crystal	space group	method	result
Au1 S1 Se2 Sn4	P2/m	r2SCAN+rVV10	interband ε_2 at 0.5 eV 57; interband ε_2 at 0.75 eV 40; interband ε_2 at 1 eV 33; interband ε_2 at 1.25 eV 36; interband ε_2 at 1.5 eV 31; interband ε_2 at 2 eV 23
aluminum monotelluride	P-3m1	r2SCAN+rVV10	bandgap pressure coefficient α_P -322 meV/GPa; computed band gap volume deformation potential 6.67 eV; computed direct-gap volume deformation potential a_V 1.32 eV; bulk modulus under hydrostatic loading 20.7 GPa
ordered Mg0.5Zn2.5Ti2	P4/mmm	r2SCAN	logarithmic volume derivative of the magnetic moment 0.79; bulk modulus under hydrostatic loading 101 GPa
NiPdF5	P-1	r2SCAN+U	bulk modulus divided by modulus of rigidity 1.92; v_l 3.82 km/s; shear-wave speed c_s 2.12 km/s; mean sound velocity v_m 2.36 km/s; Debye temperature T_D 296 K; κ_L,min 0.80 W/(m·K)